First-principles data

At the DFT-LDA level, CoPd2 (space group Immm) (UUDD spin arrangement) shows a net moment of 0.0 μB/atom. At the DFT (r2SCAN) level, AlCo2Cu2Ni (space group Imm2) (keeping the IrCo2Cu2Al lattice) (remark: doubtful: the average over energy may be far from the value at the Fermi level itself, and can even change the other way) shows a density of states within about 0.2 eV of the Fermi level of 0.658 states/eV per atom. According to DFT (r2SCAN), RhSn2 (space group Cmce) (-1% biaxial strain in the (010) plane) has a longest distance from Rh to its first shell of neighbours of 2.885 Å and a strain normal to the (010) plane of 0.788 %. At the MACE-MPA-0 (machine-learned potential) level, Al3IrMo3Pt (space group P3) (P3 ordering, 58% unlike pairs) shows a volume of 15 Å³/atom.